1. trigonal NbWTa₂S₃Te₃Se₂ (P3m1), -3% biaxial strain parallel to (0001), zero out-of-plane strain: r²SCAN near-Fermi-level density of states (DOS, window half-width ≈ 0.4 eV) 0.656 states/eV per atom
2. trigonal AlB₅N₄P₂ (P3m1): PBE+D3(BJ) near-Fermi-level density of states (DOS, window half-width ≈ 0.4 eV) 0.150 states/eV per atom
3. monoclinic Al₅InN₄As₂ (Cm), uniaxially strained by +2.4% along [001]: RPBE+D3 near-Fermi-level density of states (DOS, window half-width ≈ 0.4 eV) 0.036 states/eV per atom
4. δ3-MoN, uniaxially strained by -2% along [0001]: WC near-Fermi-level density of states (DOS, window half-width ≈ 0.4 eV) 0.391 states/eV per atom
5. tetragonal CrN (I4/mmm), -1% isotropic strain within the (001) plane: DFT-LDA (remark: doubtful) near-Fermi-level density of states (DOS, window half-width ≈ 0.4 eV) 0.737 states/eV per atom
6. trigonal WNbS₄ (P-3m1): PBE+D3(BJ) (remark: doubtful) near-Fermi-level density of states (DOS, window half-width ≈ 0.4 eV) 0.347 states/eV per atom
7. HfVN2 (P4/mmm), no spin: DFT-LDA near-Fermi-level density of states (DOS, window half-width ≈ 0.4 eV) 0.726 states/eV per atom
8. Hf7ZrN8 (P-6m2), +1% biaxial strain in the (10-10) plane: GGA-PBEsol near-Fermi-level density of states (DOS, window half-width ≈ 0.4 eV) 0.249 states/eV per atom, total energy per atom referenced to zero strain 4.245 meV atom⁻¹, average in-plane stress (tensile positive) 5.991 GPa
9. trigonal Ti₃Ta₃Al₂C₄ (P-3m1): LAK near-Fermi-level density of states (DOS, window half-width ≈ 0.4 eV) 0.288 states/eV per atom
10. orthorhombic WCrO₄ (Cmmm), uniaxially strained by +0.5% along [001]: RPBE (remark: doubtful) near-Fermi-level density of states (DOS, window half-width ≈ 0.4 eV) 0.187 states/eV per atom
11. tetragonal CoNi₄Si₁₀ (I4/m), +2% isotropic strain within the (001) plane: r²SCAN near-Fermi-level density of states (DOS, window half-width ≈ 0.4 eV) 0.203 states/eV per atom, average in-plane stress (tensile positive) 4.048 GPa
12. Sn2S2SeTe (P3m1): rVV10 near-Fermi-level density of states (DOS, window half-width ≈ 0.4 eV) 0.532 states/eV per atom
13. monoclinic ordered W₀.₇₅Mo₀.₂₅Si₂ (C2/m), +1.5% isotropic strain within the (001) plane: GGA-PBEsol near-Fermi-level density of states (DOS, window half-width ≈ 0.4 eV) 0.131 states/eV per atom, total energy per atom referenced to zero strain 9.588 meV atom⁻¹, average in-plane stress (tensile positive) 7.542 GPa
14. trigonal MnPtSe₂ (P-3m1): SCAN near-Fermi-level density of states (DOS, window half-width ≈ 0.4 eV) 0.599 states/eV per atom, largest on-site spin moment 4.097 μB
15. monoclinic NbSb₂ (C2/m): r²SCAN near-Fermi-level density of states (DOS, window half-width ≈ 0.4 eV) 0.211 states/eV per atom
16. orthorhombic Ti₂CoNiGe₂ (Pmn2₁): r²SCAN near-Fermi-level density of states (DOS, window half-width ≈ 0.4 eV) 0.675 states/eV per atom
17. orthorhombic Ag₂GeO₃ (Cmc2₁): GGA-PBEsol (remark: doubtful) near-Fermi-level density of states (DOS, window half-width ≈ 0.4 eV) 0.068 states/eV per atom
18. trigonal Ta₅MoC₃N₃ (P3m1): GGA-PBEsol near-Fermi-level density of states (DOS, window half-width ≈ 0.4 eV) 0.345 states/eV per atom
19. rhombohedral RuCoSi₄ (R-3m), under 16 GPa: DFT-LDA near-Fermi-level density of states (DOS, window half-width ≈ 0.4 eV) 0.357 states/eV per atom
20. tetragonal NaCr₂O₄ (I4₁/amd), using the NaMo₂O₄ cell parameters: MS2 (remark: doubtful: the average over energy may be far from the value at the Fermi level itself, and can even change the other way) near-Fermi-level density of states (DOS, window half-width ≈ 0.4 eV) 0.518 states/eV per atom
21. trigonal NbW₂MoS₈ (P3m1), +1.6% biaxial strain parallel to (0001), zero out-of-plane strain: GFN1-xTB (tight binding) near-Fermi-level density of states (DOS, window half-width ≈ 0.4 eV) 0.255 states/eV per atom, total energy per atom referenced to zero strain 5.644 meV atom⁻¹, average in-plane stress (tensile positive) 3.120 GPa
22. hexagonal YLuRu₆C₄ (P6/mmm): TPSS near-Fermi-level density of states (DOS, window half-width ≈ 0.4 eV) 0.443 states/eV per atom
23. orthorhombic W₃ReS₈ (Pmm2): PBE+D3(BJ) near-Fermi-level density of states (DOS, window half-width ≈ 0.4 eV) 0.223 states/eV per atom
24. trigonal Hf₂ZrNbS₈ (P-3m1), -2% isotropic strain within the (0001) plane: PBE+D3(BJ) near-Fermi-level density of states (DOS, window half-width ≈ 0.4 eV) 0.203 states/eV per atom, total energy per atom referenced to zero strain 9.655 meV atom⁻¹, average in-plane stress (tensile positive) -3.723 GPa
25. Ni3Sb2PCl (C2): rev-vdW-DF2 near-Fermi-level density of states (DOS, window half-width ≈ 0.4 eV) 0.519 states/eV per atom
26. CoPt2Ni9 (Cmmm): GGA-PBE near-Fermi-level density of states (DOS, window half-width ≈ 0.4 eV) 1.455 states/eV per atom, spin polarization P close to the Fermi level -61.58 %, largest on-site spin moment 1.868 μB
27. monoclinic ordered Ta₀.₅Nb₀.₅Al₃ (C2/m): r²SCAN near-Fermi-level density of states (DOS, window half-width ≈ 0.4 eV) 0.137 states/eV per atom
28. HfZr2NbO8 (R-3m), at 7.5 GPa: AM05 (remark: doubtful) near-Fermi-level density of states (DOS, window half-width ≈ 0.4 eV) 0.311 states/eV per atom
29. monoclinic PdAu₅Al₆ (C2/m), using the PdNi₅Al₆ cell parameters: GGA-PBEsol near-Fermi-level density of states (DOS, window half-width ≈ 0.4 eV) 0.200 states/eV per atom
30. monoclinic HfZrTa₂O₈ (Pm): r²SCAN near-Fermi-level density of states (DOS, window half-width ≈ 0.4 eV) 0.402 states/eV per atom
31. monoclinic Ti₅Mo₂C₃N₄ (Cm), +1.5% isotropic strain within the (001) plane: GGA-PBEsol near-Fermi-level density of states (DOS, window half-width ≈ 0.4 eV) 0.425 states/eV per atom, total energy per atom referenced to zero strain 7.370 meV atom⁻¹, average in-plane stress (tensile positive) 8.175 GPa
32. monoclinic Co₃Ni₂Si₁₀ (C2/m): r²SCAN near-Fermi-level density of states (DOS, window half-width ≈ 0.4 eV) 0.193 states/eV per atom